First-principles data

TiAgInSn in Pmmm
functional: vdW-DF-cx
density of states within about 0.2 eV of the Fermi level: 0.510 states/eV per atom
mean Fermi velocity: 4.376 10⁵ m/s

KMgZnBO3Cl2 in R3, rhombohedral
functional: r²SCAN
electron effective mass: 0.52 m_e